Calculated properties

Within r2SCAN+rVV10, C4H5ON2I (space group P-1) is found to have a mean Bader basin volume V_Bader of C of 8.7 Å³, a mean Bader basin volume V_Bader of H of 5.6 Å³, a mean Bader basin volume V_Bader of O of 13.4 Å³, a mean Bader basin volume V_Bader of N of 15.4 Å³ and a mean Bader basin volume V_Bader of I of 44.0 Å³.